Q: What does r²SCAN give for trigonal Sc<sub>3</sub>CNS [P-3m1]?
A: The average volume of scandium atoms by Bader partitioning is 9.5 Å³, the average volume of carbon atoms by Bader partitioning is 17.2 Å³, the average volume of nitrogen atoms by Bader partitioning is 15.4 Å³ and the average volume of sulfur atoms by Bader partitioning is 22.4 Å³.

Q: What does r²SCAN+rVV10 give for monoclinic RbCoCrTe<sub>3</sub> [P2<sub>1</sub>/m]?
A: The average volume of rubidium atoms by Bader partitioning is 28.8 Å³, the average volume of cobalt atoms by Bader partitioning is 14.2 Å³, the average volume of chromium atoms by Bader partitioning is 12.1 Å³ and the average volume of tellurium atoms by Bader partitioning is 39.6 Å³.

Q: What does r²SCAN+rVV10 give for monoclinic BaYAgS<sub>3</sub> [C2/m]?
A: The average volume of silver atoms by Bader partitioning is 21.1 Å³, the average volume of barium atoms by Bader partitioning is 25.6 Å³, the average volume of yttrium atoms by Bader partitioning is 14.5 Å³ and the average volume of sulfur atoms by Bader partitioning is 28.4 Å³.

Q: What does r²SCAN give for hexagonal BaNi<sub>3</sub>Si<sub>2</sub> [P6<sub>3</sub>/mmc]?
A: The average volume of barium atoms by Bader partitioning is 26.7 Å³, the average volume of nickel atoms by Bader partitioning is 14.0 Å³ and the average volume of silicon atoms by Bader partitioning is 16.1 Å³.

Task: estimate the r²SCAN result for YAu2Al4Si [P4/nmm].
Answer: average volume of yttrium atoms by Bader partitioning 16.2 Å³, average volume of gold atoms by Bader partitioning 35.8 Å³, average volume of aluminum atoms by Bader partitioning 7.8 Å³ and average volume of silicon atoms by Bader partitioning 28.2 Å³

Task: estimate the r²SCAN result for monoclinic KLaCr<sub>2</sub>O<sub>8</sub> [P2<sub>1</sub>/c].
Answer: average volume of potassium atoms by Bader partitioning 19.0 Å³, average volume of lanthanum atoms by Bader partitioning 17.9 Å³, average volume of chromium atoms by Bader partitioning 7.2 Å³ and average volume of oxygen atoms by Bader partitioning 16.1 Å³

Q: What does r²SCAN give for monoclinic V<sub>3</sub>Al<sub>2</sub> [C2/c]?
A: The average volume of vanadium atoms by Bader partitioning is 13.7 Å³ and the average volume of aluminum atoms by Bader partitioning is 14.3 Å³.

Q: What does r²SCAN give for Ca2Au3Ga2 [C2/m]?
A: The average volume of calcium atoms by Bader partitioning is 14.1 Å³, the average volume of gold atoms by Bader partitioning is 26.3 Å³ and the average volume of gallium atoms by Bader partitioning is 19.5 Å³.